Simulation summary

## tetragonal BaSrW₂O₆ (P4/mmm)
PET-OMat-S (machine-learned potential) results
volume per atom: 14.2 Å^3/atom

## monoclinic InGa₃Al₄N₈ (Cm), +1.5% strain applied along the [001] axis
DFT-PBEsol results
volume per atom: 11.5 Å^3/atom

## orthorhombic CuGaSn₂O₆ (Pmm2)
DFT-PBEsol results
volume per atom: 11.9 Å^3/atom

## Na2PO8Cl (P3), -1.5% uniaxial strain along [0001]
RPBE results
remark: doubtful: it relaxed to a cell whose proportions differ from the given one's by over 8%
volume per atom: 24.1 Å^3/atom

## trigonal Zr₅Mn₅Si₆ (P31m)
MACE-MPA-0 (machine-learned potential) results
volume per atom: 16.0 Å^3/atom

## CSi3 (R3m)
DFT-PBE results
volume per atom: 14.9 Å^3/atom

## Ag2VNbO6 (R3)
PET-OMat-S (machine-learned potential) results
volume per atom: 12.2 Å^3/atom

## hexagonal Cs₂YAsSe (P6̄m2), biaxially strained by +2% in the (0001) plane
DFT (LDA) results
volume per atom: 40.5 Å^3/atom

## TaHfSi2 (R-3m)
MACE-MPA-0 (machine-learned potential) results
volume per atom: 17.7 Å^3/atom

## MnFeCo3Ni3 (R-3m), -0.75% biaxial strain in the (0001) plane
DFT-PBEsol results
volume per atom: 10.5 Å^3/atom

## Hf3Nb2Cr3N8 (Pm), +3% biaxial strain in the (100) plane
DFT-PBEsol results
volume per atom: 10.5 Å^3/atom

## orthorhombic ScGaB₂N₄ (Amm2)
DFT (LDA) results
volume per atom: 8.8 Å^3/atom